Crystal; Theory; Remark; Result
elementary step MoOBr3* + * → MoOBr2* + Br* on Mo(111); harmonic transition-state theory on RPBE//rev-vdW-DF2; -; "log10 k_fwd (s⁻¹) at 200 °C 12.2; log10 k_fwd (s⁻¹) at 300 °C 12.2; log10 k_fwd (s⁻¹) at 400 °C 12.2; lg(k_rev/s⁻¹) at 300 °C, site-normalised, unit coverages -3.9"
the reaction Al(C2H5)2* + TaCl5* → Al(C2H5)2Cl* + TaCl4* on Al-terminated Al3Ta(110); harmonic transition-state theory on rev-vdW-DF2; this method missed its lab check on barriers; "log10 of the forward rate coefficient in s⁻¹ per surface site at 200 °C, for unit coverages of the reactants 11.2; log10 of the forward rate coefficient in s⁻¹ per surface site at 300 °C, for unit coverages of the reactants 11.2; log10 of the forward rate coefficient in s⁻¹ per surface site at 400 °C, for unit coverages of the reactants 11.2"
the reaction CCCHO* + O* → CCCO* + OH* on Ru(10-15); harmonic transition-state theory on RPBE//rev-vdW-DF2; -; "log10 of the forward rate coefficient in s⁻¹ per surface site at 200 °C, for unit coverages of the reactants -5.4; log10 of the forward rate coefficient in s⁻¹ per surface site at 300 °C, for unit coverages of the reactants -2.1; log10 of the forward rate coefficient in s⁻¹ per surface site at 400 °C, for unit coverages of the reactants 0.2; lg(k_rev/s⁻¹) at 300 °C, site-normalised, unit coverages -2.5"
bond scission in adsorbed CH2CHCCH yielding CHCHCCH* + H* on the Ni/Si termination of NiSi(010) (Miller indices for b < a < c); harmonic transition-state theory on optB88-vdW//rev-vdW-DF2; the same calculation in rev-vdW-DF2 missed its lab check on barriers; "log10 k_fwd (s⁻¹) at 200 °C 4.4; log10 k_fwd (s⁻¹) at 300 °C 6.0; log10 k_fwd (s⁻¹) at 400 °C 7.1; lg(k_rev/s⁻¹) at 300 °C, site-normalised, unit coverages 5.3; log10 γ at 300 °C, γ = reaction probability per gas-surface collision 0.0"